Simulation summary

With PBEsol ΔSCF on r²SCAN+rVV10 geometries, we obtain for an In atom (in ClHInO; bonded to O and Cl, and to 3 O of the surface) of the adsorbed product of the step O-InCl2* + H2O → O-InCl(OH)* + HCl (earlier: InCl3 monomer binds at O-H and loses Cl as HCl) on am-InGaZnO<sub>4</sub> with a surface OH concentration of 6.9 per nm² (areal coverage of 0.86 per square nanometer) (remark: not checked against measurements; one small patch, and a learned potential made the glass; the surface is metastable, as it has a lower form; the product may have lower forms) an In 3d5/2 core-level shift with respect to In bound to 3 Cl atoms in gaseous InCl<sub>3</sub> of -3.42 eV. Calculations on a surface In atom (bonded to 5 O, and to F of the adsorbate; 0.8 Å below the adsorbate-free surface's top heavy atom; one of 2 alike) beside reacted F2 (split into 2 × F (on In)) on bare bixbyite In2O3(111) (coverage 0.56 per nm²) with HSE06 ΔSCF on r²SCAN+rVV10 geometries (remark: its lab check passed, but had no case like this; other products may be lower) yield an E<sub>B</sub>(In 3d5/2) − E<sub>B</sub>(substrate In 3d5/2) of -0.07 eV. Calculations on a surface In atom (bonded to 3 As, and to Cl of the adsorbate; 0.3 Å below the adsorbate-free surface's top heavy atom) beside the adsorbed product of the step HfCl4 → HfCl3* + Cl* on bare InAs(110) (coverage 0.64 per nm²) with PBEsol ΔSCF on r²SCAN+rVV10 geometries (remark: its lab check passed, but had no case like this; the product may have lower forms) yield an E<sub>B</sub>(In 3d5/2) − E<sub>B</sub>(substrate In 3d5/2) of 0.09 eV. Calculations on an In atom (in C6H18ClInSbSi2; bonded to Cl and Sb, and to 2 O of the surface) of the adsorbed product of the step O-InCl2* + Sb(SiMe3)3 → O-InCl(Sb(SiMe3)2)* + SiMe3Cl (earlier: InCl3 monomer binds at O-H and loses Cl as HCl) on low-cristobalite SiO<sub>2</sub> (101) facet terminated by single silanols at 4.9/nm² (areal coverage of 0.61 per square nanometer) with r²SCAN ΔSCF on r²SCAN+rVV10 geometries (remark: not checked against measurements; the product may have lower forms; less sure, as electrons probably drifted into a level that the hole pulls down) yield an In 3d5/2 core-level shift with respect to In bound to 3 Cl atoms in gaseous InCl<sub>3</sub> of -2.50 eV and a final-state effect on the In 3d5/2 core-electron binding energy shift from In bonded to 3 Cl in gaseous InCl<sub>3</sub> of -1.28 eV. Calculations on a surface In atom (bonded to 3 P, and to N of the adsorbate; 0.3 Å below the adsorbate-free surface's top heavy atom) beside intact adsorbed SiMe3(NHSiMe3) on pristine InP(110) (areal coverage of 0.68 per square nanometer) with r²SCAN ΔSCF on r²SCAN+rVV10 geometries (remark: its lab check passed, but had no case like this) yield an E<sub>B</sub>(In 3d5/2) − E<sub>B</sub>(substrate In 3d5/2) of 0.14 eV, an In 3d5/2 initial-state shift vs. the substrate line of -0.06 eV and a final-state component of the In 3d5/2 CLS (referenced to the substrate line) of 0.20 eV.